Simulation summary

Within PBEsol on rescaled r²SCAN geometries, the Al-Mo pair (Al on Cu's site and Mo on Cu's site) in Cu (copper) (Fm-3m) (108-site supercell, pair separation 2.64 Å, lattice-site separation 2.53 Å, 4 common host neighbors) (remark: the same calculation in r2SCAN missed its lab check on indium's pairs in Cu and Ag) is found to have a binding energy (positive for attraction) of 0.066 eV.
Within RPBE on rescaled r²SCAN geometries, the Cl-N pair (Cl on Mo's site and interstitial N) in Mo (molybdenum) (Im-3m) (108-site supercell, pair distance 2.78 Å, no shared host neighbors, N coordinated to 5 Mo) (remark: not checked against measurements; the interaction reaches far, so further shells and periodic images may matter) is found to have a binding energy (positive for attraction) of 0.761 eV.
The Al-Ti pair (Al on Ru's site and Ti on Ru's site) in Ru (ruthenium) (P6_3/mmc) (96-site supercell, pair separation 3.77 Å, lattice-site separation 3.79 Å, 4 common host neighbors) was studied in PBEsol on rescaled r²SCAN geometries (remark: the same calculation in r2SCAN missed its lab check on indium's pairs in Cu and Ag), where its binding energy (positive for attraction) equals -0.036 eV.
The Ti-C pair (Ti on Al's site and interstitial C) in RuAl (ruthenium aluminide) (Pm-3m) (CsCl prototype, 108-site cell, d = 1.98 Å, non-overlapping host neighbour shells, C neighbours: 1 Al + 4 Ru) was studied in RPBE on rescaled r²SCAN geometries (remark: not checked against measurements), where its binding energy (positive for attraction) equals 0.045 eV.